Task: estimate the PBE0-D3(BJ) result for gaseous Ag(iPrCp).
Answer: smallest Ag-C interatomic distance, central atom to ligand 2.156 Å, maximum centre–ligand Ag–C bond distance 3.508 Å, IAO partial charge of the central Ag atom 0.47 e and atoms-in-molecules (AIM) charge of the central Ag atom 0.34 e